First-principles data

LDA predicts that a sheet of CuGaAsCl has an electronic density of states near the Fermi level (within about 0.2 eV) of 0.547 states/eV per atom.
PBE predicts that LiCo6Pb4 (space group R-3m) has a net spin moment of 0.00 μB per atom.